Task: estimate the DFT (PBEsol) result for neutral V_Si (site 9 of 11) in monoclinic tin silicide SnSi11 (No. 8) (in the silicon-rich limit, using a cell of 36 atoms) (remark: doubtful: it includes the strain energy of another functional's geometry).
Answer: E_form 3.5 eV

Q: What does DFT (PBE) give for cubic yttrium aluminum fluoride Y3AlF12 (No. 229) (remark: doubtful: the cell and its end members may not have kept one structure)?
A: The energy of mixing ΔE_mix (reference states: YF3 and AlF3, both in space group Pm-3m) is 52.84 meV atom⁻¹.